Simulation summary

Q: What does RPBE//rev-vdW-DF2 give for a layer of adsorbed C5H5 on a Mo(321) slab (slab cell with a surface area of 1.67 nm²) (remark: not checked against measurements; a forced packing, past saturation)?
A: The mean energy of formation per adsorbate from CH4(g) and H2(g) at 4.8 per nm² is 6.55 eV and the mean energy of formation per adsorbate from CH4(g) and H2(g) at 5.4 per nm² is 7.01 eV.

Q: What does rev-vdW-DF2 give for EtCp-covered Ru(10-15) (slab cell with a surface area of 1.35 nm²) (remark: not checked against measurements)?
A: The mean energy of formation per adsorbate from CH4(g) and H2(g) at 0.7 per nm² is 4.26 eV, the mean energy of formation per adsorbate from CH4(g) and H2(g) at 1.5 per nm² is 4.39 eV, the mean energy of formation per adsorbate from CH4(g) and H2(g) at 2.2 per nm² is 4.49 eV and the mean energy of formation per adsorbate from CH4(g) and H2(g) at 3.0 per nm² is 4.70 eV.